- Ni3Co2 (C2/c): MEAM (force field) (remark: without LO-TO splitting) maximum zone-center phonon frequency (no LO-TO splitting) 309 cm⁻¹
- AgC5N6H3 (P2_1/c), ε_[001] = +1.2%, uniaxial: r2SCAN meta-GGA (remark: without LO-TO splitting) maximum zone-center phonon frequency (no LO-TO splitting) 3190 cm⁻¹
- intermetallic Ni5Li2Sn (I4/mmm): DFT (PBEsol) (remark: without LO-TO splitting) maximum zone-center phonon frequency (no LO-TO splitting) 505 cm⁻¹
- intermetallic NbAuAl (P6_3/mmc): DFT (PBEsol) (remark: without LO-TO splitting) maximum zone-center phonon frequency (no LO-TO splitting) 332 cm⁻¹
- intermetallic Ta8Nb2VMo (I4/mmm): SevenNet-0 (machine-learned potential) (remark: without LO-TO splitting) maximum zone-center phonon frequency (no LO-TO splitting) 151 cm⁻¹
- intermetallic Ca2ZnSn2 (C2/m): SevenNet-l3i5 (machine-learned potential) (remark: without LO-TO splitting) maximum zone-center phonon frequency (no LO-TO splitting) 148 cm⁻¹
- cesium copper iridium chloride (CsCuIrCl6) (P312): DFT (PBEsol) (remark: without LO-TO splitting) maximum zone-center phonon frequency (no LO-TO splitting) 340 cm⁻¹
- barium magnesium gold silicide (BaMgAuSi2) (I-4m2): DFT (PBEsol) (remark: without LO-TO splitting) maximum zone-center phonon frequency (no LO-TO splitting) 355 cm⁻¹
- titanium niobium carbide (Ti2Nb2C3) (R-3m): MACE-MPA-0 (machine-learned potential) (remark: without LO-TO splitting) maximum zone-center phonon frequency (no LO-TO splitting) 683 cm⁻¹
- ScPt6Zn (P4/mmm): HSEsol (remark: without LO-TO splitting) maximum zone-center phonon frequency (no LO-TO splitting) 265 cm⁻¹
- Ti2PSn (P63/mmc): DFT-LDA (remark: without LO-TO splitting) maximum zone-center phonon frequency (no LO-TO splitting) 442 cm⁻¹
- RuPd4IrSi3 (Amm2): DFT (PBEsol) (remark: without LO-TO splitting) maximum zone-center phonon frequency (no LO-TO splitting) 414 cm⁻¹